First-principles data

CoPtCu6 (space group P-6m2), -1.5% biaxial strain in the (0001) plane | DFT-PBE | DOS near E$_{F}$ (about ±0.2 eV) 0.833 states/eV per atom | spin polarisation in the vicinity of the Fermi level -58.51 % | largest on-site spin moment 1.560 μ_B | strain-induced change in total energy 5.788 meV atom⁻¹ | ⟨σ$_{∥}$⟩ (tension positive) -4.829 GPa
CsCuSnN$_{2}$ (space group P$\bar{4}$m2, #115) | r²SCAN+rVV10 (remark: doubtful) | DOS near E$_{F}$ (about ±0.2 eV) 0.188 states/eV per atom
Ru$_{4}$CuAl$_{5}$ (space group P$\bar{6}$m2, #187) | DFT-PBE | DOS near E$_{F}$ (about ±0.2 eV) 0.493 states/eV per atom
TiTa (space group Pm$\bar{3}$m, #221) | DFT-PBE | DOS near E$_{F}$ (about ±0.2 eV) 1.958 states/eV per atom | ⟨v$_{F}$⟩ 3.804 10⁵ m/s
Cs$_{2}$AuScI$_{6}$ (space group P4/mmm, #123) | DFT-r2SCAN (remark: doubtful: the k-mesh, or the interpolation on it, may be too coarse) | DOS near E$_{F}$ (about ±0.2 eV) 0.106 states/eV per atom
La2TiFeO6 (space group P4/mmm) | LDA+U | DOS near E$_{F}$ (about ±0.2 eV) 0.204 states/eV per atom | spin polarisation in the vicinity of the Fermi level -75.06 % | largest on-site spin moment 3.978 μ_B
TiTa$_{2}$NbC$_{4}$ (space group Cmmm, #65) | DFT-PBEsol | DOS near E$_{F}$ (about ±0.2 eV) 0.334 states/eV per atom
ScTiH$_{4}$ (space group R$\bar{3}$m, #166) | DFT (LDA) | DOS near E$_{F}$ (about ±0.2 eV) 0.339 states/eV per atom
hcp zinc metal (space group P6$_{3}$/mmc, #194) | DFT (LDA) | DOS near E$_{F}$ (about ±0.2 eV) 0.196 states/eV per atom | ⟨v$_{F}$⟩ 14.56 10⁵ m/s
anti-CdI2-type ditantalum carbide, -1% biaxial strain parallel to (0001) | PW91 | DOS near E$_{F}$ (about ±0.2 eV) 0.233 states/eV per atom | strain-induced change in total energy 4.873 meV atom⁻¹ | ⟨σ$_{∥}$⟩ (tension positive) -5.716 GPa
rutile-type tantalum(IV) oxide, external pressure of 6 GPa | rSCAN | DOS near E$_{F}$ (about ±0.2 eV) 0.363 states/eV per atom
Ru3Ir (space group Pmm2), -1.5% biaxial strain in the (010) plane | LAK | DOS near E$_{F}$ (about ±0.2 eV) 0.775 states/eV per atom | ⟨v$_{F}$⟩ 6.138 10⁵ m/s